DFT results

We ran r2SCAN meta-GGA on tetragonal MgCdCo2Ni2In2 [P-4m2, tetragonal] (1:1 superlattice) (remark: doubtful) and found that its formation energy is 0.0 eV/atom.
When rhombohedral Cs2BiSbS4 [R3m, rhombohedral] (2:2 superlattice) is calculated with HSE06 hybrid DFT, the formation energy is -0.7 eV/atom.
We ran r2SCAN meta-GGA on tetragonal LuKF4 [P4/mmm, tetragonal] and found that its formation energy is -4.0 eV/atom.
We ran RPA@r2SCAN on tetragonal HfInN2 [P4/mmm, tetragonal] (1:1 superlattice) and found that its formation energy is -0.6 eV/atom.